First-principles data

formula & space group & system & theory & remark & surface energy [J/m2] \\
\hline
Fe$_{4}$Pd$_{4}$Ni(110) surface & I4/mmm & 11.4 Å film & HSE06 & doubtful: it includes the strain energy of another functional's geometry & 1.41 \\
rock-salt neptunium mononitride(001) surface & - & 14.4 Å film & r²SCAN & doubtful: it includes the strain energy of another functional's geometry & 1.16 \\